First-principles data

Crystal & Case & Theory & Remark & Result \\
\hline
AlN(0001) surface, elsewhere covered by H & reaction SiH2Cl2(g) + NH2* → NH(SiH2Cl)* + HCl(g) (exchange with a surface group; the molecule's Si atom gives one of its own H atoms to the leaving group, and takes the surface's) at a surface Al atom, H on three top atoms in four, a neighbouring Al bears H, 1.00 nm² cell & HSE06-D3(BJ)//r2SCAN+rVV10 & not checked against measurements; the surface rearranged as it relaxed & overall reaction energy ΔE (isolated reactants → isolated products) -0.25 eV \\
otherwise Cl-covered Ge(001)-2×1 & reaction GeCl2(g) → GeCl2* (addition to dangling bonds; the Ge atom bridges the two sites) at the two atoms of one dimer (bare Ge and bare Ge), 2.56 nm² cell & r2SCAN+rVV10 & not checked against measurements & reaction energy with the separated reactants as the zero of energy, to the product -1.23 eV \\